DFT results

Calculations on AuNb (#123) with DFT-LDA yield a formation energy of -0.16 eV/atom.

Calculations on ZnN6 (C2) (+1.6% biaxial strain in the (010) plane) with HSE yield a volume of 15.2 Å³/atom.

Calculations on BaMgAg2Ta2O8 (P-3) with N12 yield a bulk modulus of 84 GPa.

With HSE, we obtain for AsCsCu (#12) (biaxial ε_∥ = -0.5%, (100) plane) a density of states within about 0.2 eV of the Fermi level of 0.276 states/eV per atom.

With r2SCAN+D3(BJ), we obtain for ordered Hf0.5Ti0.5Te2 (#10) a computed band gap of 0.00 eV.

With r²SCAN, we obtain for Ag2CaO4Sr (#15) a volume of 14.4 Å³/atom.

Calculations on Al5Mn4Pd (#123) with PET-OMat-S (machine-learned potential) (remark: without LO-TO splitting) yield a highest zone-center phonon of 337 cm-1.

With SevenNet-l3i5 (machine-learned potential), we obtain for BaCu3O5Sr (#12) (C2/m-type order, 80% pairs of dissimilar atoms) a volume of 14.6 Å³/atom.

Calculations on IrPt (I41/amd) with GGA-PBEsol yield an elastic Debye temperature of 360.4 K.

With DFT-LDA, we obtain for ordered GeS0.2Te0.8 (#44) a hole mass (harmonic mean over directions) of 0.194 m_e.

With GGA-PBEsol, we obtain for Cr7Ga (#139) (remark: doubtful) a volume of 11.7 Å³/atom.

With AM05, we obtain for AlCuMgSe3 (#8) a formation energy of -0.73 eV/atom.